r2SCAN+rVV10+SOC run on Sc6FeZn5 [C2/m], Lu substituting for Sc (next to 1 Fe, 6 Sc and 7 Zn), 1 in 12 finished: substitution energy = 0.14 eV